formula; space group; case; theory; remark; lowest charge state that is stable [e]
ordered In0.5Al0.5P; P-4m2, no. 115; Sb_In defect; DD-RSH-CAM; a charge may not be stable; -2
orthorhombic Sb2Se3; Pnma; vanadium (V, which isn't a vacancy) on Sb's site, on the 4c site with 5 Se neighbours at a mean 2.84 Å; HSE06; "a charge may not be stable; this method missed its lab check"; -2
PbZrO3; Pbam, no. 55; Ru_i defect; r2SCAN with HSE06 band edges; "a lower state may be missing; a charge may not be stable; a further charge may be stable"; -4
hexagonal CdSe; -; Pd_i defect; DD-RSH-CAM; "a lower state may be missing; a further charge may be stable; this method missed its lab check"; 0.00
luzonite Ga0.75Al0.25As; -; Ta_Al defect, alloy with an ordered atomic arrangement; DD-RSH-CAM; -; 0.00
Si2CN4; Aea2, no. 41; Fe_C defect; r2SCAN with HSE06 band edges; "the carriers may be the host's own; a charge may not be stable; this method missed its lab check"; -3
zircon-type ZrSiO4; -; B_O defect; HSE06; "the carriers may be the host's own; a charge may not be stable; a further charge may be stable"; -3
CaF2; Fm-3m, no. 225; Au_i defect; HSE06; "a lower state may be missing; the guest may have taken a host atom's site; a further charge may be stable; this method missed its lab check"; -1
yttrium aluminum garnet (Y3Al5O12); -; Ni_Y defect; HSE06; "a further charge may be stable; this method missed its lab check"; -2
ordered Ga0.5Al0.5Sb; P-4m2, no. 115; Ag_i defect, alloy with an ordered atomic arrangement; DD-RSH-CAM; "a lower state may be missing; the guest may have taken a host atom's site; a further charge may be stable; this method missed its lab check"; -1
ceria (CeO2); Fm-3m; Mn on Ce's site; HSE06; "the carriers may be the host's own; a charge may not be stable; this method missed its lab check"; -3
ordered Hf0.5Zr0.5O2; P-1, no. 2; Co_Hf defect, alloy with an ordered atomic arrangement; HSE06; "a further charge may be stable; this method missed its lab check"; -2
ferroelectric LiNbO3; R3c; Cu on Nb's site; DD-RSH-CAM; "a further charge may be stable; a charge may not be stable; this method missed its lab check"; -4
Ga7AlAs8; F-43m; P on Al's site, an ordered alloy; DD-RSH-CAM; a charge may not be stable; -1
Ga3AlP4; P-43m; Pb on Al's site, an ordered alloy; HSE06; "a charge may not be stable; this method missed its lab check"; -1
cubic Dy2O3; -; copper substituting for dysprosium, on the 8a site with 6 O neighbours at a mean 2.28 Å; DD-RSH-CAM; this method missed its lab check; -2
monoclinic HfO2; -; W_Hf defect; DD-RSH-CAM; a further charge may be stable; -4
Al2SbAs; P-4m2; Bi on Al's site, an ordered alloy; DD-RSH-CAM; a further charge may be stable; 0.00